HSE gives the titanium-hydrogen pair (Ti_Al–Hᵢ) in wurtzite aluminum nitride (space group P6₃mc, #186) (net magnetization 1 μB (q = +1), 0 μB (q = 0), metastable geometry for q = 0) (remark: one charge is never the lowest (negative U); a lower electronic state was found; such values missed their lab check) an emission linewidth at 0 K for hole capture by the 0 charge state of 0.54 eV.